atomic C adsorbed on Al-terminated γ-TiAl(110) precovered with 17.5 Al per nm² (1.37 nm² cell) was studied in rev-vdW-DF2, where its net Bader charge on the adsorbate equals -2.78 e, its work function change on adsorption equals -0.02 eV and its highest harmonic wavenumber of the adsorbate equals 656 cm-1.
Mo_Ti in rutile titanium(IV) oxide (net spin 0 μB at charge +2 and 1 μB at charge +1) was studied in DD-r²SCAN (remark: depends on the cell's size; the host also self-traps holes; such values missed their lab check), where its vertical emission energy if radiative (hole capture at charge +1) equals 1.18 eV and its vertical photoionization energy (hole release from charge +2) equals 3.27 eV.
Within HSE06, Nb on Pb's site in tetragonal PbTiO3 (space group P4mm) is found to have an emission width at 300 K (hole capture at charge +2) of 0.56 eV.
An O atom (bonded to 2 Si at 1.64 to 1.66 Å with an angle of 163°; 3.5 Å from the defect's centre; 1.0 Å into the amorphous SiO2 from the interface at the Si face (0001) of 4H-SiC) at an O vacancy with added F (charge +1; 0.9 Å into the amorphous SiO2 from the interface at the Si face (0001) of 4H-SiC) in a stack of SiO2 on the polar planes of SiC (4H polytype) was studied in r²SCAN ΔSCF on HSE06 geometries (remark: atoms' shifts narrowly missed their lab check; one small model of the interface), where its core-level O 1s binding-energy shift (relative to the same atom without the defect) equals 0.46 eV.
Interstitial Cu in InAl3P4 (space group P-43m) (an ordered alloy) was studied in r²SCAN with HSE06 band edges (remark: a lower state may be missing), where its highest stable charge equals 1 e and its lowest stable charge equals 0.00 e.
the surface reaction AlH(acac)(ads) → AlH(ads) + acac(ads) on Al/Ru-terminated RuAl(110) (acac: acetylacetonate) was studied in optB88-vdW//rev-vdW-DF2 (remark: the same calculation in rev-vdW-DF2 missed its lab check; DFT didn't follow the whole path), where its activation barrier from the adsorbed reactant equals 1.58 eV.
Within transition-state theory on ωB97M-V//r²SCAN+rVV10, the reaction O-H* + ZnEt2 → O-ZnEt* + C2H6 (first ligand exchange) on OH/H-terminated Si0.5Ge0.5(100), OH on the dimer Si and H on the dimer Ge, alternating sides along the row (1.22 nm² cell) (remark: r2SCAN+rVV10 missed its lab check on barriers; one random arrangement of the alloy) is found to have a log10 of the rate constant of crossing the barrier in s⁻¹ (from the adsorbed state, 300 °C) of 4.8 and a log10 of the rate constant of crossing the barrier in s⁻¹ (from the adsorbed state, 400 °C) of 6.0.
the gas-phase dissociative ionization e⁻ + IrCp(vtms) → Ir(vtms)⁺ (rearranged) + Cp + 2 e⁻ (vtms: vinyltrimethylsilane) was studied in PBE0-D3(BJ)//ωB97X-D3(BJ) (remark: not checked against measurements), where its thermochemical threshold energy at 0 K equals 10.10 eV.
Within HSE06, the N_O-Ta_Hf associate in polar orthorhombic hafnium(IV) oxide (space group Pca2_1) (in its lowest form at each charge) (remark: not checked against measurements) is found to have a change in formation energy at a hydrostatic volume change of -1.5% (charge 0) of -36 meV, a change in formation energy at a hydrostatic volume change of +1.5% (charge 0) of 33 meV, a change in formation energy at -2% biaxial strain in the (001) plane (charge 0) of -85 meV, a change in formation energy at +2% biaxial strain in the (001) plane (charge 0) of 58 meV, a change in formation energy at -1% strain under uniaxial stress along [100] (charge 0) of -9 meV and a change in formation energy at +1% strain under uniaxial stress along [100] (charge 0) of 6 meV.
One H2 molecule in a-LaAlO3 (at one cell's lowest site, centred 2.38 Å from the nearest atom of the undisturbed glass, closest contact H to O 2.18 Å) was studied in r²SCAN on r²SCAN+rVV10 geometries (remark: not checked against measurements; a learned potential made the glass; a lower site may be missing), where its solution energy (from the free gas, negative if bound) equals 0.17 eV.
the surface reaction SiH4_ad → SiH3_ad + H_ad on Si-terminated WSi2(112) (tetragonal phase) in the presence of 14.5 coadsorbed O per nm² (1.24 nm² cell) was studied in optB88-vdW//rev-vdW-DF2 (remark: the same calculation in rev-vdW-DF2 missed its lab check on clean surfaces' barriers; the layer has a lower arrangement that the search missed; the barrier may be too high, as the path starts above the reactants' lowest state; the surface itself rearranges; the layer rearranges into a higher form than its reference, and a lower one may exist; may include a further rebuilding of the surface; it binds differently on the clean surface), where its energy of the transition state less that on the clean surface, both relative to the gas equals 1.67 eV.
antipolar orthorhombic (Pbca) HfO2 with Al on 9.38% of the cation sites and P on 9.38% of the cation sites (stress-free, one quasi-random Hf26Al3P3O64 cell) was studied in r2SCAN (remark: not checked against measurements), where its shortest edge of the pseudocubic cell equals 4.951 Å, its middle edge of the pseudocubic cell equals 5.119 Å and its longest edge of the pseudocubic cell equals 5.203 Å.
A surface Si atom (bonded to 3 N, and to C of the adsorbate; 0.1 Å below the adsorbate-free surface's top heavy atom) beside reacted C2H6 (split into C2H5 (on Si) and H (on N)) on bare β-Si3N4 (0001) surface (coverage 0.67 per nm²) was studied in HSE06 ΔSCF on r²SCAN+rVV10 geometries (remark: its lab check passed, but had no case like this; the surface is metastable, as it has a lower form; other products may be lower), where its core-level Si 2p3/2 binding energy (from the vacuum level of the adsorbate-free surface, calibrated to one measured line) equals 105.92 eV and its core-level Si 2p3/2 binding-energy shift (relative to the substrate's own line) equals -0.89 eV.
Within LAK on r²SCAN geometries, an O atom (bonded to 2 In and 2 Ga at 1.97 to 2.22 Å) in amorphous phase of In-Ga-Zn-O with 2:3:1 cation stoichiometry (defect-free, quenched sample 5) (remark: such values missed their lab check; a learned potential made the glass) is found to have a quadrupole coupling C_Q of ¹⁷O of 2.50 MHz.
Within RPBE//rev-vdW-DF2, the reaction [Al(N(CH3)2)3]2(g) + 1/2 [NiCl2]2(g) → Ni(s) + 2 Al(N(CH3)2)2Cl(g) + 2 CH3NCH2(g) + H2(g) (remark: this method missed its lab check, putting depositions too far uphill) is found to have an electronic reaction energy of 0.34 eV, a reaction free energy with each gas at 1 bar (200 °C) of -2.78 eV, a reaction free energy with each gas at 1 bar (300 °C) of -3.35 eV and a reaction free energy with each gas at 1 bar (400 °C) of -3.92 eV.
Si3H8* → SiH3SiH2* + SiH3* on the (111) face of NiSi, Ni/Si-terminated, with 8.6 CO nm⁻² preadsorbed (1.16 nm² cell) was studied in r²SCAN+rVV10//rev-vdW-DF2 (remark: the same calculation in rev-vdW-DF2 missed its lab check on clean surfaces' barriers; the surface itself rearranges; the layer rearranges into a higher form than its reference, and a lower one may exist; the barrier may be too high, as the path starts above the reactants' lowest state), where its reverse activation barrier from the separately adsorbed products equals 3.35 eV.